Computed values

4H-SiC, Mo_{i}, 4H polytype, charge +3, spin 3/2, about C3v symmetry, nucleus: Mo with 6 C at 2.11 to 2.32 Å and 6 Si at 2.27 to 2.56 Å, part of the defect and with the most spin
functional: DD-PBE0 on HSE06 geometries
remark: transition-metal guests' couplings missed their lab check; the ground state is unsure; the orbital term is left out, and may be large
isotropic ⁹⁵Mo hyperfine coupling a: 45.1 MHz
axial ⁹⁵Mo hyperfine coupling b (A∥ = a + 2b): -1.78 MHz